DFT results

Within DFT-HSE06, an O vacancy with added 2 H near the interface of amorphous SiO2 on amorphous InGaZnO4 (model 2) (2.3 Å into the amorphous InGaZnO4 from interface 1) (remark: one site in one model; a metastable level; the glass itself may hold the carrier; this method missed its lab check) is found to have a trap energy ET − EV for the +1/0 transition, with respect to the a-InGaZnO₄ valence band of 2.13 eV.